According to optB88-vdW//rev-vdW-DF2, the reaction Ru(PhEt)(chd)* → Ru(chd)* + PhEt* on Ru(0001) precovered with 3.8 NH per nm² (1.59 nm² cell, PhEt: ethylbenzene, chd: 1,3-cyclohexadiene) (remark: the same calculation in rev-vdW-DF2 missed its lab check on clean surfaces' barriers) has an activation barrier from the adsorbed reactant of 1.14 eV.

According to optB88-vdW//rev-vdW-DF2, the Hf(NH2)F*-to-Hf(HF)(NH)* step over the Hf/N-terminated HfN(100) facet (remark: the same calculation in rev-vdW-DF2 missed its lab check; the path's real top is probably higher; probably too high; only an estimate, as no saddle converged; a reactant or product has no intact minimum) has an activation barrier from the adsorbed reactant of 2.90 eV.

According to rev-vdW-DF2, the reaction SiHC(CH3)(NCH3)2* → Me-amd* + SiH* on Ni/Si-terminated NiSi(010) (axes b < a < c) (Me-amd: N,N'-dimethylacetamidinate) (remark: this method missed its lab check) has an activation barrier from the adsorbed reactant of 0.33 eV.

According to rev-vdW-DF2, the C–H activation step 1,3-CHD(ad) → c-CH2CHCHCHCHCH(ad) + H(ad) on platinum (111) (chd: 1,3-cyclohexadiene) (remark: this method missed its lab check) has an activation barrier from the adsorbed reactant of 0.64 eV and an energy of the transition state relative to the gas-phase reactant of -1.79 eV.

At the RPBE//rev-vdW-DF2 level, the elementary step cyclo[C(CH3)(SiH2)CHCHCHCH]* → cyclo[C(CH3)(SiH)CHCHCHCH]* + H* on ZrSi2(021) with Si termination (lattice setting c < a < b) (remark: the barrier may be too low, as DFT didn't follow the whole path) shows an activation barrier from the adsorbed reactant of 0.17 eV.

At the RPBE//rev-vdW-DF2 level, the reaction Cu(Me-amd)* → Cu(CH3NC(CH3)NCH2)* + H* on Al-terminated θ-CuAl2(001) precovered with 21.9 Cu per nm² (1.46 nm² cell, Me-amd: N,N'-dimethylacetamidinate) (remark: the surface itself rearranges; the layer rearranges into a lower form than its reference; an adsorbed state may be short-lived; the layer has a lower arrangement that the search missed; counts from the reactant's rearranged layer; the top may be too high, as its layer is in a higher form than the reactant's; the layer is metastable) shows an activation barrier from the adsorbed reactant of 1.79 eV.

According to rev-vdW-DF2, decomposition of adsorbed RhCl(CO)2 to adsorbed RhCl(CO) and adsorbed CO on Rh(211) with 7.5 preadsorbed O atoms per nm² (surface cell area 1.07 nm²) (remark: this method missed its lab check on clean surfaces' barriers; the layer rearranges into a higher form than its reference, and a lower one may exist; the barrier may be too high, as the path starts above the reactants' lowest state) has an activation barrier from the adsorbed reactant of 0.51 eV.

According to optB88-vdW//rev-vdW-DF2, the reaction Al(C2H5)F2* → AlF2* + C2H5* on Al-terminated NiAl(100) (remark: the same calculation in rev-vdW-DF2 missed its lab check) has an activation barrier from the adsorbed reactant of 0.56 eV and an energy of the transition state relative to the gas-phase reactant of -2.09 eV.

At the RPBE//rev-vdW-DF2 level, the reaction (CH3)3CNH2* → (CH3)3CNH* + H* on Mo(110) precovered with 2.3 (Cp) per nm² (1.75 nm² cell) (remark: the reactant is unbound in this method, so this means little) shows an activation barrier from the adsorbed reactant of 1.00 eV.

According to rev-vdW-DF2, the reaction Mo(C6H6)2* → Mo(cyclo[CCHCHCHCHCH])(C6H6)* + H* on Si-terminated tetragonal MoSi2(112) precovered with 3.6 N(CH3)2 per nm² (1.65 nm² cell) (remark: this method missed its lab check on clean surfaces' barriers; the surface itself rearranges) has an activation barrier from the adsorbed reactant of 1.49 eV and an energy of the transition state relative to the gas-phase reactant of 0.78 eV.

At the optB88-vdW//rev-vdW-DF2 level, the reaction NH2N* → NH2* + N* on Ir(100) (remark: the same calculation in rev-vdW-DF2 missed its lab check) shows an activation barrier from the adsorbed reactant of 0.53 eV.

At the optB88-vdW//rev-vdW-DF2 level, the reaction Al(N(CH3)2)3F* → Al(N(CH3)2)2F* + N(CH3)2* on Al-terminated D023-ZrAl3(110) (remark: the same calculation in rev-vdW-DF2 missed its lab check) shows an activation barrier from the adsorbed reactant of 0.38 eV.